When a Cu atom occupying a Ru lattice site in tetragonal Nb4VRu (space group P4/mmm, #123) (1 in 4) is calculated with PET-MAD-S 1.6 (machine-learned potential), the substitution energy is 1.23 eV.
We ran HSE06 on S substituting for P (next to 1 Al, 2 Ga and 1 In) in InGa4Al3P8 (space group P-42m) (1 in 16) (remark: doubtful: it includes the strain energy of another functional's geometry) and found that its substitution energy is 0.69 eV.
We ran LDA on a Si atom occupying a S lattice site (site 1 of 3) in 6H-ZnS (1 in 24) (remark: doubtful: it includes the strain energy of another functional's geometry) and found that its substitution energy is 4.57 eV.
When a P atom occupying a C lattice site (site 3 of 3) in trigonal TaNb5C6 (space group P-3m1, #164) (1 in 24) is calculated with r2SCAN, the substitution energy is 1.33 eV.
When a Zn atom occupying a Te lattice site in hexagonal GaTe (space group P6_3/mmc, #194) (1 in 16) is calculated with rVV10, the substitution energy is 1.92 eV.
We ran SevenNet-0 (machine-learned potential) on a Sb atom occupying a Sn lattice site (6-fold site) in orthorhombic CaSn2O4 (space group Imma, #74) (1 in 8) and found that its substitution energy is 1.23 eV.
We ran vdW-DF2 on Bi substituting for Al in RuAl2 (space group Fddd) (1 in 16) (remark: doubtful: it includes the strain energy of another functional's geometry) and found that its substitution energy is 4.74 eV.
When a Rb atom occupying a Ba lattice site in tetragonal BaSe2S (space group P-42_1m, #113) (1 in 8) is calculated with r2SCAN, the substitution energy is 3.02 eV.
We ran PBEsol+D3(BJ) on a Bi atom occupying a S lattice site (site 2 of 2) in trigonal Ga3Se2S (space group P3m1, #156) (1 in 6) (remark: doubtful: it includes the strain energy of another functional's geometry) and found that its substitution energy is 2.50 eV.
We ran PBEsol on a Sn atom occupying a Mg lattice site in tetragonal ordered MgIn4.5Ga0.5 (space group P4/mmm, #123) (1 in 4) and found that its substitution energy is 0.28 eV.
We ran r2SCAN-L on Al substituting for Si in HfSn2SiO8 (space group I-4m2) (1 in 4) (remark: doubtful: it includes the strain energy of another functional's geometry) and found that its substitution energy is 2.01 eV.
When F substituting for O (next to 3 Mg and 1 Zn) in MgZnO2 (space group Pmc21) (1 in 16) is calculated with MS-PBEl (remark: doubtful: it includes the strain energy of another functional's geometry), the substitution energy is 0.59 eV.